## Cu2Si2S3O3 in Pmm2
TM results
remark: doubtful: it includes the strain energy of another functional's geometry
energy of mixing ΔE_mix (reference states: CuSiO3 and CuSiS3, both in space group Pmma): 109.7 meV atom⁻¹